Within r2SCAN, Cu4In4Te3SeS4 in P1 is found to have a K_0 of 59 GPa.

Ta3NbC in C2/m was studied in PET-OMat-S (machine-learned potential), where its K_0 equals 204 GPa.

FrK2Ag2AuBi2 in C2/m was studied in r2SCAN, where its K_0 equals 19 GPa.

In2Ga2SSe3 in Pm was studied in PET-OMat-S+D3(BJ) (machine-learned potential), where its K_0 equals 30 GPa.

Within MACE-MPA-0 (machine-learned potential), Ca2AgCu2 in C2/c is found to have a K_0 of 41 GPa.

LaFeAl2O6 in R3 was studied in PBEsol (remark: not the ground state), where its K_0 equals 192 GPa.

CuAg3Zn2Ge2Se8 in C2 was studied in PET-OMat-S (machine-learned potential), where its K_0 equals 51 GPa.

BaCu2Si in P63/mmc was studied in PBEsol, where its K_0 equals 66 GPa.